DFT results

When BaAg2SiSe2S2 (space group C2) is calculated with r²SCAN+rVV10, the Ag 4d electron count per atom (filled states) is 9.8, the DOS-weighted average of E − E_VBM over occupied Ag 4d states is -4.27 eV, the Ba 5p electron count per atom (filled states) is 6.0, the DOS-weighted average of E − E_VBM over occupied Ba 5p states is -13.56 eV, the Si 3p electron count per atom (filled states) is 2.2 and the Se 4p electron count per atom (filled states) is 4.9. We ran r²SCAN+rVV10 on K2Na3TlBr6 (space group C2/m, #12) and found that its K 3p electron count per atom (filled states) is 6.0, its DOS-weighted average of E − E_VBM over occupied K 3p states is -12.41 eV, its Tl 6s electron count per atom (filled states) is 1.9, its DOS-weighted average of E − E_VBM over occupied Tl 6s states is -3.47 eV, its Tl 6p electron count per atom (filled states) is 0.9 and its Br 4p electron count per atom (filled states) is 5.7. When Rb3U2PuS6 (space group C2/m, #12) is calculated with r²SCAN+rVV10, the Pu 5f electron count per atom (filled states) is 5.4, the occupied Pu 5f band centre relative to E_F is -1.17 eV, the S 3p electron count per atom (filled states) is 4.7 and the occupied S 3p band centre relative to E_F is -3.78 eV. We ran r2SCAN on CaLa4Si3O13 (space group P6_3, #173) and found that its La 5d electron count per atom (filled states) is 1.1, its DOS-weighted average of E − E_VBM over occupied La 5d states is -2.40 eV, its La 4f electron count per atom (filled states) is 0.2, its DOS-weighted average of E − E_VBM over occupied La 4f states is -1.43 eV, its Si 3p electron count per atom (filled states) is 0.9 and its DOS-weighted average of E − E_VBM over occupied Si 3p states is -3.74 eV. When LiSrBS3 (space group Pnma, #62) is calculated with r2SCAN, the B 2p electron count per atom (filled states) is 2.4, the S 3p electron count per atom (filled states) is 4.9 and the DOS-weighted average of E − E_VBM over occupied S 3p states is -2.09 eV. When ordered SrPt3Ge0.5Si0.5 (space group C2/m, #12) is calculated with r2SCAN, the Si 3p electron count per atom (filled states) is 2.9 and the occupied Si 3p band centre relative to E_F is -4.31 eV. We ran r2SCAN on Y2Fe3Al9 (space group Cmcm, #63) and found that its Y 4d electron count per atom (filled states) is 2.4, its occupied Y 4d band centre relative to E_F is -2.25 eV, its Fe 3d electron count per atom (filled states) is 6.9, its occupied Fe 3d band centre relative to E_F is -1.98 eV, its Al 3p electron count per atom (filled states) is 2.2 and its occupied Al 3p band centre relative to E_F is -3.35 eV. When C10H24Cl3CuN (space group P-1, #2) is calculated with r²SCAN+rVV10, the N 2p electron count per atom (filled states) is 3.3, the DOS-weighted average of E − E_VBM over occupied N 2p states is -7.14 eV, the H 1s electron count per atom (filled states) is 0.7, the DOS-weighted average of E − E_VBM over occupied H 1s states is -4.75 eV, the Cu 3d electron count per atom (filled states) is 9.4 and the DOS-weighted average of E − E_VBM over occupied Cu 3d states is -2.24 eV. We ran r2SCAN on NiGeTe (space group Pmn2_1, #31) and found that its Ni 3d electron count per atom (filled states) is 8.8, its occupied Ni 3d band centre relative to E_F is -2.49 eV, its Ge 4s electron count per atom (filled states) is 1.7, its occupied Ge 4s band centre relative to E_F is -8.25 eV, its Ge 4p electron count per atom (filled states) is 2.6 and its occupied Ge 4p band centre relative to E_F is -3.24 eV. We ran r2SCAN on Ca2Rh5InGe2 (space group P4/mbm, #127) and found that its Ge 4s electron count per atom (filled states) is 1.4, its occupied Ge 4s band centre relative to E_F is -9.68 eV, its Ge 4p electron count per atom (filled states) is 2.8 and its occupied Ge 4p band centre relative to E_F is -3.94 eV. We ran r²SCAN+rVV10 on La4GaTe3 (space group P2/c, #13) and found that its La 5d electron count per atom (filled states) is 2.1, its occupied La 5d band centre relative to E_F is -2.47 eV, its La 4f electron count per atom (filled states) is 0.1, its occupied La 4f band centre relative to E_F is -2.02 eV, its Ga 4s electron count per atom (filled states) is 1.2 and its occupied Ga 4s band centre relative to E_F is -5.50 eV. We ran r2SCAN on Ti4MoGa3 (space group I4/mmm) and found that its Ti 3d electron count per atom (filled states) is 2.9, its occupied Ti 3d band centre relative to E_F is -1.98 eV, its Mo 4d electron count per atom (filled states) is 5.4, its occupied Mo 4d band centre relative to E_F is -2.32 eV, its Ga 4s electron count per atom (filled states) is 1.1 and its occupied Ga 4s band centre relative to E_F is -7.38 eV.